DFT results

freestanding ZrO2 membrane with (001) faces and 6 cation layers, derived from the polar oIII polymorph (Pca2_1), polar axis c, 1×2 cell, with 2 × (OH⁻ added on the positive face and H⁺ added on the negative face), doped with 1 Ti for Zr per 53 Å² cell, dopants in the outermost cation layer at the polarization's positive face by r2SCAN on r2SCAN+rVV10 geometries (remark: not checked against measurements; sensitive to the arrangement of H) => change in vacuum-level offset upon doping (positive-polarization face minus negative-polarization face) -0.09 eV
bare monoclinic HfO2(-111), band of the skeletal bend at Mo bonded to Cl and four O (mixed with the skeletal bend at Hf bonded to seven O; one mode per cell) at the reacting site after the step MoO2Cl2 → MoO2Cl* + Cl*, 1.3 nm² cell by PBEsol (remark: such values missed their lab check in r2SCAN+rVV10; the product may have lower forms) => band position (harmonic approximation) 476 cm-1
asymmetric 43.2° grain boundary (5 -8 4)/(-10 -2 1) (Σ35) in fcc Al by r²SCAN (remark: not checked against measurements; a lower structure may exist; sensitive to the k-points) => grain boundary formation energy 0.76 J/m2
indium gallium oxide (amorphous, 1 In per 1 Ga), O atom (bonded to 1 In and 2 Ga; 3.76 Å from the defect) at an O vacancy (charge +2; the missing O was bonded to 3 In and 1 Ga; nearest metals In at 2.2 Å, Ga at 2.3 Å, In at 2.5 Å, In at 2.6 Å and Ga at 3.8 Å) by HSE06 on r2SCAN geometries (remark: such values missed their lab check; a learned potential made the glass) => ¹⁷O QCC (C_Q) 5.00 MHz
TiSi in Pnma by r2SCAN + defect scattering theory (remark: not checked against measurements; this defect holds the excess only above a site fraction of about 2e-10 at 400 °C; only the initial slope, as a whole at.% may add far less; it's magnetic in only some functionals) => Δρ0 per at.% excess Ti, Ti_Si antisite-compensated, dilute limit 73.0 μΩ cm
gas-phase reaction AgCp + H2O → Ag(OH) + CpH by PBE0-D3(BJ) (remark: not checked against measurements) => reaction enthalpy ΔHr at T = 298 K 74.0 kJ/mol, ΔS_rxn at 298 K and 1 bar 5 J/(mol K)
bare amorphous InGaZnO4, O atom (bonded to N) of intact adsorbed N2O, coverage 0.86 per nm² by r2SCAN on r2SCAN+rVV10 geometries (remark: one small patch, and a learned potential made the glass) => ground-state partial charge on O from Bader analysis -0.27 e
bare Ru(0001), reaction HfCp(NMe2)3 → C11H22HfN3* + H* (by C-H scission; HfCp(NMe2)3 = (cyclopentadienyl)tris(dimethylamido)hafnium) at a full inhibitor layer of trimethylamine (bound by NMe3 → C3H8N* + ½ H2; 3.2 per nm²), less one molecule per cell,, 1.57 nm² cell, gas at 10 Pa by transition-state theory on r2SCAN+rVV10 (remark: not checked against measurements; with estimated vibrations) => Arrhenius Ea of the reaction from the adsorbed state at 250 °C 0.30 eV, log10(ν / s⁻¹) of the reaction out of the adsorbed state at 250 °C 8.4, log10(k/s⁻¹) from the adsorbed state at 250 °C 5.5, log10 of the rate constant of the reverse reaction in s⁻¹ at 250 °C 6.5, log10 of the reaction probability at 250 °C -4.4
Ti5Si3 in P63/mcm, silicon-on-titanium-site plus titanium monovacancy pair by RPBE (remark: the same calculation in r2SCAN missed its lab check on diffusion in compounds; uses lower magnetic states in which it wasn't relaxed) => defect formation energy (effective), E_f^eff, for the on-stoichiometry crystal at 300 °C 5.67 eV
1T-CoTe2, r2SCAN structure by r²SCAN (remark: without dispersion, so weakly bound layers or chains may lie too far apart) => ballistic conductance per unit area across the (0001) plane 0.330 ×10¹⁵ S/m², ballistic conductance per unit area across the (10-10) plane 0.539 ×10¹⁵ S/m², ballistic conductance per unit area across the (11-20) plane 0.545 ×10¹⁵ S/m², ballistic conductance per unit area across the (10-11) plane 0.489 ×10¹⁵ S/m²
bare β-Si3N4(10-10), etch step CHF3(g) → CHF2 (on 1 N) + F (on 1 Si), with the surface's N-Si parted (CHF3 breaking its C-F bond), 1.32 nm² cell by r2SCAN+rVV10 (remark: not checked against measurements; no saddle was found; the barrier from the intact adsorbed state is unknown) => activation energy barrier with the start of the path taken as zero 0.00 eV
aqueous half-reaction [RuO2(H2O)4]²⁺ + 2 H⁺ + 2 e⁻ ⇌ [RuO(H2O)5]²⁺ by r2SCAN-D4/SMD//B3LYP-D4 with no outer waters (remark: the same calculation in ωB97M-V/SMD missed its lab check; the method's mean absolute error on like measurements is 0.26 V) => E°_red (vs. SHE) 1.10 V
amorphous SiO2 with 4.1 OH per nm², tricarbonyl(trimethylenemethane)ruthenium adsorbed on a full inhibitor layer of benzotriazole (bound by benzotriazole + OH* → C6H4N3* + H2O; 2.1 per nm²), 1.45 nm² cell by transition-state theory on ωB97M-V//r2SCAN+rVV10 (remark: not checked against measurements; one patch of a glass that a learned potential made; the slab has a lower form; with estimated vibrations) => Arrhenius activation energy Ea,des for desorption of the intact molecule, T = 250 °C 0.76 eV, decadic logarithm of the molecular desorption rate constant in s⁻¹ at 150 °C 8.5, decadic logarithm of the molecular desorption rate constant in s⁻¹ at 250 °C 10.2, decadic logarithm of the molecular desorption rate constant in s⁻¹ at 350 °C 11.4
Ta(HI)(NH) adsorbed on N-terminated ε-TaN(10-11) by rev-vdW-DF2 => shortest Ta-N distance (adsorbate Ta, surface N) 2.04 Å, shortest bond from adsorbate Ta to surface Ta 2.75 Å, shortest N-Ta distance (adsorbate N, surface Ta) 2.15 Å, length of the Ta–I bond in the adsorbed state 2.80 Å, length of the I–H bond in the adsorbed state 1.76 Å, length of the Ta–N bond in the adsorbed state 2.03 Å
one Ir atom on substrate-free monolayer 1H-WSe2 with a W-centred vacancy including three of its first-shell Se atoms (cut from the top face) by RPBE on r2SCAN+rVV10 geometries (remark: not checked against measurements; leaving the opening costs more; this method shows no barrier at that structure) => Ea for penetration of the sheet from above, from the landing site -0.05 eV
the gas-phase reaction SiCl3CH3 → SiCl2CH3 + Cl by a collision-limit estimate on CCSD(T)//PBE0-D3(BJ) with Lindemann falloff (remark: not checked against measurements) => log10 of the upper-bound first-order rate constant (s⁻¹) at 300 °C under 100 Pa of N2 -24.6
the gas-phase dissociation SiHMe → SiH + CH3 by ωB97M-V//ωB97X-D3(BJ) (remark: not checked against measurements) => ΔE_diss(0 K) 3.19 eV
vdW heterojunction of 1L SnS2 on 1L H-MoTe2 with antiparallel AbA-BaC stacking order, sites lettered from the bottom, anions in capitals, strained to a common lattice by optB86b-vdW (remark: not checked against measurements; rough, as the gap is nearly or fully closed) => energy of the valence band top measured from the vacuum level above -5.357 eV, E_CBM − E_vac (top side) -5.277 eV
adsorbate-free Si(001)-2×1 with SB steps in the rebonded configuration, reaction SiH2Cl2(g) → SiHCl2* + H* (dissociative adsorption) at the two atoms of the upper terrace's last dimer (bare Si and bare Si), 4.73 nm² cell by transition-state theory on r2SCAN+rVV10 (remark: this method missed its lab check on barriers; the steps were kept buckled, though a level form with spins is lower in some methods) => log10 k (s⁻¹) for barrier crossing from the adsorbed state, 800 °C 10.1, log10 k (s⁻¹) for barrier crossing from the adsorbed state, 1000 °C 10.4
hydroxylated ZrO2(-111) in the monoclinic phase, with 4.5 bridging OH/nm², MoO2Cl2 adsorbed on a full inhibitor layer of ethanol (bound by EtOH + OH* → C2H5O* + H2O; 4.5 per nm²), less one molecule per cell,, 1.33 nm² cell, gas at 10 Pa by transition-state theory on ωB97M-V//r2SCAN+rVV10 (remark: not checked against measurements; with estimated vibrations) => log10 θ_mol,eq (fractional, non-reactive) at 400 °C 0.0
vacancy-compensated Gd-doped Pca2₁ HfO2, Gd on 6.25% of cation sites and vacancies on 1.56% of O sites, (001) film at -2% biaxial strain, one quasi-random Hf30Gd2O63 cell, single domain, axis 1 the long one and 3 along the polarization as counted from fluorite by r2SCAN+rVV10 (remark: not checked against measurements) => elastic stiffness C11 447 GPa, elastic stiffness C22 398 GPa, elastic stiffness C33 419 GPa, elastic stiffness C23 147 GPa, elastic stiffness C13 143 GPa, elastic stiffness C12 197 GPa
the fourth transition state in the aqueous cleavage of the Si-N bond of Si(NH2)2F-NHSiH3 (a cluster model of silicon nitride) by water, 2 further explicit waters, in pure water, associative path; at this point: H transfer by ωB97M-V/SMD//B3LYP-D4 => Wiberg bond order between the central Si and the leaving N 0.42, IAO charge on the central Si atom 1.81 e, IAO charge on the leaving N -0.94 e
gas-phase EI fragmentation pathway SnF3(NH2) + e⁻ → [SnF3]⁺ + NH2 + 2e⁻ by PBE0-D3(BJ)//ωB97X-D3(BJ) (remark: not checked against measurements) => 0 K thermochemical limit for the reaction 13.15 eV
Pca21-phase Hf0.5Zr0.5O2 with V on 12.5% and vacancies on 3.12% of the cation sites, the vacancies compensating the dopant charge, stress-free, one quasi-random Zr14Hf13V4O64 cell by r²SCAN (remark: not checked against measurements) => cell parameter a 5.371 Å, b lattice parameter 4.999 Å, c-axis lattice constant 5.079 Å
aqueous oxidation of the Si-Si bond of Si(SiH3)(CH3)(OH)-SiH3 (a cluster model of silicon with carbon) by HO2⁻, 3 further explicit waters, etchant at 1 mol/L, multistep oxidation by r2SCAN-D4/SMD//B3LYP-D4 (remark: this method missed its lab check; the change with temperature is unreliable) => lg(k/s⁻¹) per bond from Eyring theory at 80 °C and c(etchant) = 1 mol/L 6.2
gaseous Sn(NHMe)(NEtMe)⁺, doublet, cation of: (ethylmethylamido)(methylamido)tin by ωB97X-D3(BJ) => Hirshfeld charge of the tin atom 0.57 e, Hirshfeld charge on the methylamido ligand -0.03 e, Hirshfeld charge on the NEtMe ligand 0.46 e, spin population (Hirshfeld) of the tin atom 0.02, Hirshfeld spin population on the methylamido ligand 0.03, spin population on the NMeEt fragment from Hirshfeld analysis 0.95
subsurface O_i in MoSi2(112) (tetragonal, Si termination), the most weakly bound atom of an adsorbed layer of 4.8 O atoms/nm² (4 per cell), with the others left on the surface, most stable site 2.15 to 4.3 Å deep by rev-vdW-DF2 (remark: this method missed its lab check on pure metals; a host atom moved far off its site) => relative energy vs. surface O 3.42 eV
La-doped wurtzite GaN with La on 16.7% of cation sites, (0001) film at +2% biaxial strain, one quasi-random Ga40La8N48 cell, uniform polarization reversal through the layered hexagonal structure by HSE06 on r2SCAN+rVV10 geometries (remark: not checked against measurements) => transition-state energy for polarization switching, relative to the initial polar state 393.7 meV per formula unit
water-solvated [Y(OH)3(H2O)4] complex, capped octahedral, singlet by B3LYP-D4/C-PCM with no outer waters => O–H distance for the bond involving the most positive hydrogen atom 0.970 Å, ZPE 340.9 kJ/mol, coordination number of the Y center 7
orthorhombic (Pca2_1) Hf0.5Zr0.5O2(111) ferroelectric capacitor with Ru(0001) electrodes at zero bias, 6 cation planes thick, ordered alloy, hcp Ru strained to fit the film, abrupt single-domain model, polarization counted from cubic fluorite by PBEsol on r2SCAN+rVV10 geometries (remark: the same calculation in HSE06 missed its lab check) => EC − EF at the interface that the polarisation points away from 1.56 eV, EC − EF at the interface that the polarisation points towards 1.74 eV, EF − EV at the interface that the polarisation points away from 2.46 eV, hole SBH at the interface on the head side of the polarization vector 2.27 eV
gaseous YH(NHMe)2⁻, doublet, anion of: hydridobis(methylamido)yttrium by ωB97X-D3(BJ) => Hirshfeld charge of the yttrium atom 0.07 e, Hirshfeld charge on the terminal H atom bonded to the central Y -0.31 e, Hirshfeld charge on each methylamido ligand -0.37 e, spin population (Hirshfeld) of the yttrium atom 0.92, spin population (Hirshfeld) of the terminal hydrogen attached to the central yttrium 0.02, Hirshfeld spin population on each methylamido ligand 0.03
SiO2 on diamond(111), C atom (bonded to 1 O at 1.42 Å and 3 C at 1.54 to 1.55 Å; 0.7 Å into the diamond from the interface) in a stack by PBEsol ΔSCF on HSE06 geometries (remark: atoms' shifts narrowly missed their lab check; one small model of the interface) => core-level C 1s binding-energy shift (relative to the mean line inside the diamond) 1.35 eV, initial-state part of the C 1s shift (relative to the mean line inside the diamond) 1.09 eV, final-state (screening) part of the C 1s shift (relative to the mean line inside the diamond) 0.26 eV